DFT results

the hafnium iron ruthenium silicide HfFeRuSi in #216 was studied in DFT-HSE06, where its calculated E_gap equals 1.55 eV.
Sc5Mg2RuRh2 intermetallic in #127 was studied in DFT-r2SCAN, where its principal component of the electric field gradient at the magnesium site equals 0.62 ×10²¹ V/m², its asymmetry parameter η of the Mg EFG tensor equals 0.55, its modulus of the magnesium nuclear quadrupole coupling e²Qq/h equals 3.00 MHz, its highest Mg NQR frequency equals 0.855 MHz, its principal component of the electric field gradient at the ruthenium site equals -9.11 ×10²¹ V/m² and its asymmetry parameter η of the Ru EFG tensor equals 0.00.
Within DFT-r2SCAN, the silver cadmium chloride Ag3CdCl6 in #14 is found to have a distance between the nearest silver and chlorine atoms of 2.55 Å and a distance between the nearest cadmium and chlorine atoms of 2.59 Å.
Within DFT-r2SCAN, La6ZnGa intermetallic in #139 is found to have a D(EF) of 0.72 per eV per atom.
Within DFT-r2SCAN, LaRu2GeAs in #107 is found to have a modulus of the ruthenium nuclear quadrupole coupling e²Qq/h of 13.4 MHz, a highest Ru NQR frequency of 3.64 MHz, a principal component of the electric field gradient at the germanium site of 10.2 ×10²¹ V/m², an asymmetry parameter η of the Ge EFG tensor of 0.00, a modulus of the germanium nuclear quadrupole coupling e²Qq/h of 48.3 MHz and a highest Ge NQR frequency of 8.05 MHz.
K4Ru2OF10 in #139 was studied in r²SCAN shifted to the HSE06 gap, where its RI at 589 nm (polarization ⊥ c) equals 1.56 and its refractive index n in the crystallographic c direction at λ = 589 nm equals 4.30.
NaBa4Al2B8O18Cl3 in #102 was studied in DFT-r2SCAN, where its me* equals 0.60 m_0.
Within DFT-r2SCAN, HfTiSbP in #186 is found to have an occupation n_5p per Sb atom of 3.6, a centre of gravity of the occupied Sb 5p states with respect to the Fermi energy of -3.07 eV, an occupation n_3p per P atom of 3.8 and a centre of gravity of the occupied P 3p states with respect to the Fermi energy of -4.25 eV.